Calculated properties

| compound | system | method | remark | quadrupole coupling C_Q of ¹¹⁵In [MHz] |
|---|---|---|---|---|
| amorphous InGaZnO4 quenched at 270 K/ps | In atom (bonded to 6 O; 2.55 Å from the defect) at interstitial H (charge -1; as a hydroxyl; nearest metals In at 2.5 Å, In at 2.5 Å, In at 2.8 Å, Zn at 2.8 Å and In at 3.0 Å) | LAK on r²SCAN geometries | such values missed their lab check, which had only other elements; a learned potential made the glass; metals trap two of the electrons, and in HSE06 such forms are almost never as stable as charge +1 | -183 |